First-principles data

| Formula | Symmetry | Method | Average bond length from S to its 3 closest atoms [angstrom] |
|---|---|---|---|
| PbSnSSe | No. 8 | r2SCAN+rVV10 | 2.728 |